Computed values

Formula	System	Functional	Remark	Shift of the vacuum level from the unmodified surface, relative to the potential deep in the slab [eV]
HF-exposed hydroxylated m-ZrO2(001) (starting surface 7.5 bridging OH/nm², HF uptake 5.6 per nm²)	1.07 nm² surface cell	HSE06//r2SCAN+rVV10	a lower structure may exist; a rebuilt layer, which a real surface needn't reach	-0.15
F-covered Si(111) at 7.8 F atoms/nm², starting from the clean (2×2) reconstruction with adatoms and rest atoms	1.53 nm² surface cell	HSE06//r2SCAN+rVV10	a rebuilt layer, which a real surface needn't reach; r2SCAN+rVV10 missed its lab check on level shifts	1.37
Ge(111):H, one H on each top Ge atom, after substituting Br for 7.2 H per nm²	1.25 nm² surface cell	HSE06//r2SCAN+rVV10	r2SCAN+rVV10 missed its lab check on level shifts	1.33
fluorinated (0001)-oriented α-phase Al2O3 with 15.3 bridging F nm⁻², loaded with 5.8 HF nm⁻²	1.37 nm² surface cell	rev-vdW-DF2//r2SCAN+rVV10	a rebuilt layer, which a real surface needn't reach	-0.89
HCl-covered tetragonal SrTiO3(001), SrO-terminated, at 9.9 HCl per nm², starting from the bare surface	1.21 nm² surface cell	r2SCAN+rVV10	a rebuilt layer, which a real surface needn't reach	4.39
4H-SiC(0001) (top Si atoms each bonded to one H) after replacing 1.0 H/nm² with Br	0.98 nm² surface cell	r2SCAN+rVV10	on the hexagonally stacked one of this polytype's two terraces; this method missed its lab check on level shifts	0.15
initially clean α-MoO3(010) surface after adsorption of 0.8 HCl molecules per nm²	1.29 nm² surface cell	HSE06//r2SCAN+rVV10	the slab may be too thin	0.03
F-modified GaN(0001) surface (3 F per 4 top Ga) after exchanging 2.9 N per nm² for 3 F each	1.05 nm² surface cell	r2SCAN+rVV10	a rebuilt layer, which a real surface needn't reach; the polar slab has an unscreened field	0.24